Computed values

1. rutile (O₂Ti), O vacancy defect neighboring a substitutional Mg impurity at the Ti site, defect charge -1, electron spin 1/2, point symmetry ~C1: PBEsol on HSE06 geometries summed spin population Σρ(Mg) 0.00 electrons, summed spin population Σρ(O) 0.02 electrons, summed spin population Σρ(Ti) 0.98 electrons
2. MgO [Fm-3m], Tc on Mg's site, charge +1, spin 1, about D4h symmetry: r²SCAN on HSE06 geometries summed spin population Σρ(Mg) 0.02 electrons, summed spin population Σρ(O) 0.38 electrons, summed spin population Σρ(Tc) 1.60 electrons